First-principles data

At the DFT (PBEsol) level, Hf4CN [#109] shows a shear modulus of 105 GPa and a Young's modulus of 266 GPa.
According to optB86b-vdW, hafnium titanium selenide (HfTiSe4) [#10] has a volume of 23 Å³ per atom.
According to DFT (r2SCAN), the (211) surface of Zr2Cu2In [P42/mnm] has a surface energy of 1.9 J/m².
According to r²SCAN+rVV10, V_Ag^× in silver cadmium aluminum selenide (AgCd2AlSe4) [#121] (Ag-rich chemical potentials) has a defect formation energy of 1.0 eV.